DFT results

amorphous SiO2 slab bearing 4.1 OH per square nanometer of surface, band of the rock of CH2 bonded to C and Si (mixed with the rock of CH3 bonded to C; rock of CH2 bonded to two C; one mode per cell) at the reacting site before the step O-H* + O-Si(nPr)Cl2* → (O)2Si(nPr)Cl* + HCl (earlier: Si(nPr)Cl3 binds at O-H and loses Cl as HCl), simulation cell of 1.5 nm² | r2SCAN+rVV10 (remark: one small patch, and a learned potential made the glass) | fraction of the band's vibrational character from the assigned motion 32 %